Calculated properties

Compound; Space group; System; Functional; Electron affinity [eV]
BaLa2MnS5; I4/mcm; (101) surface, ending in half a plane of S over S and La, from the bulk band edges; r2SCAN meta-GGA; 3.85